Calculated properties

* β-aluminum titanate, Sn at the Ti position (SnTi), 1 out of 6: optB86b-vdW (remark: doubtful: it includes the strain energy of another functional's geometry) substitutional energy 4.69 eV